First-principles data

At the DFT (PBEsol) level, the (211) surface of Sc2OsRh intermetallic in Fm-3m, cubic shows a workfunction of 3.72 eV.
According to r2SCAN+D4, As2TeSe6 in C2/m, monoclinic has a K0 of 36 GPa.
According to the study of doping limits (r2SCAN, against HSE06's band edges), palladium tin sulfide (PdSnS) in P2_13, cubic has an upper limit of the Fermi level under n-type doping, measured down from the CBM of -2.77 eV and a p-type pinning energy relative to the VBM of -0.18 eV.
At the RPBE level, the (111) surface of LiAu7 intermetallic in Fm-3m, cubic shows a ΔE_H (RPBE) of 0.18 eV, a ΔE_Cl (RPBE) of -0.45 eV and a RPBE adsorption energy difference E_ads(H) − E_ads(Cl) of 0.63 eV.
At the DFT (r2SCAN) level, calcium aluminum carbide (CaAl2C2) in P-3m1, trigonal shows a calculated band gap of 1.12 eV.
According to DFT (r2SCAN), Zr4Cu3 intermetallic in I4/mmm, tetragonal has an atomic volume of 18.2 Å3/atom.
At the DFT (r2SCAN) level, palladium tin arsenide (Pd4SnAs) in P2_1/m, monoclinic shows a mass per unit volume of 10.34 g/cc, an energy above the convex hull of competing phases of 51 meV/atom, a cohesive energy Ec of 4.18 eV per atom and a density of states at the Fermi level of 0.31 per eV per atom.
According to DFT (r2SCAN), Ni2ScSbO6 in R3 has an atomic volume of 10.8 Å3/atom.
According to r2SCAN+rVV10, mercury cadmium tin antimonide (HgCdSn2Sb4) in I-4, tetragonal has a K0 of 45 GPa.
At the r2SCAN+rVV10 level, the (100) surface of La2Sc3Ga4 intermetallic in P2_1/c, monoclinic shows an E_surf of 1.33 J/m2.
At the DFT (r2SCAN) level, GdPt2Sn intermetallic in P6_3/mmc, hexagonal (remark: the magnetic order is undecided) shows a maximum local magnetic moment of 7.06 Bohr magnetons, a magnetisation μ0M of 1.02 T, an abs(P(EF)) of 5 % and an E(lowest non-FM order) − E(FM) of 1 meV per magnetic atom.
At the DFT (r2SCAN) level, RhSi31B16P16 in C2, monoclinic (remark: the magnetic order is undecided) shows a magnetic moment per atom of 0.01 μB per atom.
According to r2SCAN+rVV10, thallium magnesium fluoride in Pm-3m, cubic has a magnetic moment per atom of 0.00 μB per atom.
At the DFT (r2SCAN) level, the (311) surface of RhPtBe2 in Fm-3m shows an E_surf of 2.73 J/m2.
According to DFT (r2SCAN), the (101) surface of erbium platinum silicide (ErPt2Si) in Pnma, orthorhombic has an E_surf of 1.51 J/m2.
According to the study of doping limits (r2SCAN, against HSE06's band edges), yttrium scandium oxide (Y3ScO6) in Ia-3, cubic has a p-type pinning energy relative to the VBM of 0.71 eV and an upper limit of the Fermi level under n-type doping, measured down from the CBM of -0.10 eV.
According to DFT (r2SCAN), Sn4(C2O4)(PO4)2 in P21/c has a G of 17 GPa and a modulus of elasticity of 39 GPa.
At the DFT (r2SCAN) level, the (11-1) surface of iron gallium oxide (FeGaO4) in P2_1/c, monoclinic shows an E_surf of 0.70 J/m2.
At the r2SCAN+rVV10 level, a chlorine interstitial (Cl_i) in cadmium zinc telluride (CdZnTe2) in P-4m2, tetragonal (remark: with the framework broken) shows a binding energy of a single interstitial Cl atom of -0.29 eV.
According to DFT (r2SCAN), Mg2PN3 (100) in Cmc2_1, orthorhombic has a r2SCAN E_ads(CH4, molecular) of -0.16 eV.
According to DFT (r2SCAN), the (111) surface of Nb3Mo2Ru intermetallic in P4/mmm, tetragonal has an E_surf of 2.89 J/m2.
According to DFT (r2SCAN), praseodymium orthotantalate in I4_1/amd, tetragonal (remark: 4f moments left out) has a magnetic moment per atom of 0.00 μB per atom.
According to the study of adsorption in HSE06 (starting from r2SCAN's structures), BaSrZnWO6 (110) in F-43m, cubic has an OH adsorption energy (HSE06) of 0.78 eV.
According to DFT-LDA, hafnium mercury nitride (Hf2HgN) in Cmcm, orthorhombic has a mass per unit volume of 15.33 g/cc, an energy above the convex hull of competing phases of 13 meV/atom and a density of states at the Fermi level of 0.42 per eV per atom.